Compound; Case; Method; Remark; Initial-state Ga 2p binding energy shift due to the defect, for a single atom 3.0 Å from the defect centre [eV]; Defect-induced initial-state O 1s binding-energy shift for one atom 3.1 Å from the defect center (lower-valued of 2 site types at that distance) [eV]; Defect-induced ΔEB(O 1s) (initial state, one atom 3.1 Å from the defect center, higher of 2 distinct values there) [eV]; Initial-state O 1s binding energy shift due to the defect, for a single atom 3.2 Å from the defect centre [eV]; Initial-state In 3d binding energy shift due to the defect, for a single atom 3.2 Å from the defect centre [eV]; Initial-state O 1s binding energy shift due to the defect, for a single atom 3.3 Å from the defect centre [eV]
a-Al2O3/a-In3GaZn2O8 stack; "O vacancy (charge +2; 6.8 Å into the amorphous In3GaZn2O8 from the interface; nearest its centre are O at 1.7 Å, Zn at 2.2 Å and Zn at 2.4 Å) in a stack"; PBEsol on HSE06 geometries; "atoms' shifts narrowly missed their lab check; one small model of the interface; includes a wider rearrangement of the stack; an unsure alignment"; 0.00; 0.03; 0.28; 0.53; 0.39; 0.38